Computed values

Q: What does r2SCAN+rVV10 give for C14H12ClNO2 (space group P-1)?
A: The energy above the convex hull is 234 meV per atom, the cohesive energy per atom is 5.09 eV per atom and the theoretical density is 1.54 g/cm3.

Task: estimate the r²SCAN result for Ca2Pd4Bi3 (space group Cmce).
Answer: unscreened Drude ħω_p 3.24 eV, lowest bare plasma energy over all polarisations 3.18 eV, ħω of the lowest plasmon 11.63 eV, negative of the ratio of the real to the imaginary part of the permittivity at 633 nm 0.29, solar absorptance at zero transmittance 42 % and visible transmittance T_vis at a film thickness of 10 nm 34 %